the Nb-Mo-Al compound Nb₂Mo₂Al (R3̄m) was studied in r²SCAN, where its volume equals 16.6 Å³ per atom.
Within r2SCAN+U+rVV10, a (110)-oriented surface of titanium oxynitrate (I2₁2₁2₁) is found to have an ionization energy of 7.96 eV.